With r²SCAN+D3(BJ), we obtain for monoclinic NbWCl8 (C2, No. 5) a mean distance from W to its 7 nearest neighbours of 2.439 Å and a mean distance from Nb to its 7 nearest neighbours of 2.484 Å.
With DFT (r2SCAN), we obtain for monoclinic Sr2Mo3WS12 (C2, No. 5) a mean distance from W to its 7 nearest neighbours of 2.462 Å and a mean distance from Mo to its 7 nearest neighbours of 2.469 Å.